LaPdAuSn$_2$ intermetallic (space group #129), +0.75% axial strain in the [110] direction
functional: PBEsol
calculated band gap: 0.00 eV

ordered KTaSe$_{1.5}$S$_{0.5}$ (space group #156)
functional: r2SCAN
bulk modulus B: 71 GPa

Ti$_5$Al intermetallic (space group #189)
functional: HSE12s
density of states within about 0.2 eV of the Fermi energy: 0.529 states/eV per atom

Ag$_3$CoCu$_6$Al$_2$ intermetallic (space group #8), constrained to the Ru$_3$CoCu$_6$Al$_2$ lattice
functional: HSE06
density of states within about 0.4 eV of the Fermi energy: 0.236 states/eV per atom
spin polarisation of the electronic states near the Fermi level: -6.80 %
max. atomic spin moment m$_s$: 2.009 μ_B

HfSc$_5$Ru$_8$In$_2$ intermetallic (space group #10)
functional: MACE-MPA-0 (machine-learned potential)
volume: 16.7 A^3/atom

Ag2PbSiO4 (space group I-4)
functional: HSE06
calculated band gap: 2.67 eV

Sr₂HFBr₂ (space group #115)
functional: r2SCAN
volume: 21.9 A^3/atom

hexagonal strontium nickelate (space group #194), pressurized to 3 GPa
functional: r2SCAN+rVV10
directionally averaged hole effective mass (harmonic mean): 3.508 m_e

TiNb2Ru4Al (space group R-3m)
functional: r2SCAN+D3(BJ)-ATM
volume: 14.7 A^3/atom

C$_7$H$_6$Bi$_2$ (space group #4)
functional: evGW0@PBEsol
calculated minimum direct band gap: 2.628 eV

CoPtPd$_2$ intermetallic (space group #47)
functional: MACE-MPA-0 (machine-learned potential)
bulk modulus B: 191 GPa

NbS$_2$ (niobium disulfide) (space group #186)
functional: TPSS
density of states within about 0.2 eV of the Fermi energy: 0.612 states/eV per atom

HfZrPtS6 (space group Cm)
functional: r2SCAN+rVV10
bulk modulus B: 37 GPa

magnesium iron chloride (MgFeCl$_6$) (space group #148)
functional: r2SCAN
volume: 21.7 A^3/atom

silver hafnium nitride (AgHf$_2$N$_3$) (space group #164)
functional: RPA@r2SCAN
remark: doubtful: it includes the strain energy of another functional's geometry
E$_{form}$: -1.15 eV atom⁻¹

Hf$_3$PAs (space group #63)
functional: optPBE-vdW
volume: 19.8 A^3/atom

Ir$_7$Zn intermetallic (space group #225)
functional: GFN1-xTB (tight binding)
softest optical mode frequency at q = 0 (negative if unstable): 10.83 1/cm

Cu$_2$CdSiS$_2$Se$_2$ (space group #5)
functional: r2SCAN
transverse elastic wave velocity in the polycrystal: 2.409 km s⁻¹
elastic-constant Debye temperature T$_D$: 293.0 K

Sr$_2$MgO$_2$I$_2$ (space group #12), ε$_{biax}$ = -1% in the (001) plane
functional: PBEsol
elastic strain energy: 1.453 meV/atom
average in-plane stress (tensile positive): -0.957 GPa

Co$_4$PtNi intermetallic (space group #187)
functional: r2SCAN+rVV10
remark: doubtful: it includes the strain energy of another functional's geometry
E$_{form}$: 0.00 eV atom⁻¹

Ir2GeSi (space group P4/nmm)
functional: PET-OMat-S (machine-learned potential)
volume: 14.8 A^3/atom

Cu2CdTiSeS3 (space group P1)
functional: r2SCAN
E$_{form}$: -0.82 eV atom⁻¹

LaTaSbO$_6$ (space group #149)
functional: CHGNet 0.3.0 (machine-learned potential)
VRH shear modulus G: 26.58 GPa
polycrystalline Young's modulus (Hill): 74.17 GPa
C11: 201.4 GPa
C12: 137.8 GPa
C13: 90.96 GPa
C33: 111.5 GPa

ordered Sr$_{0.25}$Ca$_{0.75}$Cu (space group #156), -1% axial strain in the [1-100] direction
functional: HSEsol
density of states within about 0.2 eV of the Fermi energy: 0.439 states/eV per atom

C16H16N2Te4 (space group P-1)
functional: r2SCAN+D3(BJ)
calculated minimum direct band gap: 0.840 eV

MnCo$_7$ intermetallic (space group #187)
functional: MEAM (force field)
C44: 67.30 GPa
Poisson's ratio (Voigt–Reuss–Hill average): 0.322
polycrystalline P-wave velocity: 5.824 km s⁻¹
transverse elastic wave velocity in the polycrystal: 2.984 km s⁻¹
elastic-constant Debye temperature T$_D$: 446.1 K

scandium sulfide (Sc$_4$S$_3$) (space group #65), ε$_{biax}$ = -1.5% in the (001) plane
functional: PET-OMat-S (machine-learned potential)
volume: 18.9 A^3/atom

ordered Cd$_{0.125}$Mg$_{0.875}$S$_{0.75}$Se$_{0.25}$ (space group #156)
functional: PBEsol
directionally averaged hole effective mass (harmonic mean): 0.725 m_e

tungsten silicide (WSi) (space group #129)
functional: rVV10
density of states within about 0.2 eV of the Fermi energy: 0.243 states/eV per atom
average band velocity magnitude at E$_F$: 4.727 10⁵ m/s

C38H40Cl6N6O2S2 (space group P-1), at 0.5 GPa
functional: AM05
remark: doubtful
electron effective mass m*: 1.04 m_e

Ta4SnC2Se (space group P-6m2)
functional: r2SCAN
density of states within about 0.2 eV of the Fermi energy: 0.354 states/eV per atom

U$_2$RuGa$_8$ intermetallic (space group #123), +0.8% axial strain in the [001] direction
functional: PBEsol
remark: not the ground state; doubtful
net magnetic moment μ: 0.32 Bohr magnetons per atom